Task: estimate the HSE06 on r²SCAN geometries result for a Zn atom (bonded to 5 O; 3.04 Å from the defect) at interstitial H (charge -1; as H on metal; nearest metals Ga at 1.6 Å, Zn at 1.7 Å, In at 2.9 Å, Zn at 3.0 Å and Zn at 3.5 Å) in amorphous form of InGaZnO₄ (remark: such values missed their lab check; a learned potential made the glass; usually not the lowest form at this charge; includes a lasting rearrangement of the glass).
Answer: zinc-67 quadrupolar coupling C_Q 20.4 MHz